DFT results

Task: estimate the r2SCAN result for O diffusion along the coincidence interface of Cu(111) with Ta-terminated trigonal Ta2N(0001) (matched at 13:9 surface cells, rotated by 13.9°, Ta2N strained by -1.2% and -1.2%) (remark: this method missed its lab check; an idealized interface).
Answer: interstitial O migration energy along [-101] 1.47 eV and interstitial O migration energy along [1-21] 1.47 eV

Task: estimate the r2SCAN result for bulk diffusion of oxygen in bcc tungsten (remark: this method missed its lab check).
Answer: diffusion barrier of interstitial O 0.17 eV

Q: What does r2SCAN give for O diffusion along the coincidence interface of Ru(0001) with β-Si3N4(0001) (matched at 25:3 surface cells, rotated by 30°, Si3N4 strained by 2.6% and 2.6%) (remark: this method missed its lab check; an idealized interface)?
A: The interstitial O migration energy along [2-1-10] is 2.19 eV and the interstitial O migration energy along [01-10] is 2.19 eV.